Simulation summary

With LDA, we obtain for a neutral lithium interstitial in Ga5PAs2Sb2 in P1 (30-atom supercell) a calculated E_LUMO − E_HOMO of 0.000 eV.
With GGA-PBEsol, we obtain for a neutral gallium-on-aluminum antisite defect in In2GaAlAs4 in I-42m (40-atom supercell) a calculated E_LUMO − E_HOMO of 0.166 eV.
Calculations on a lead-for-sulfur substitution in orthorhombic InS (1 in every 16 substituted) with HSE06 yield a calculated E_LUMO − E_HOMO of 0.587 eV.
With OFR2, we obtain for a neutral W vacancy in WMn2Si in P4/mmm (32-atom cell) a calculated E_LUMO − E_HOMO of 0.000 eV.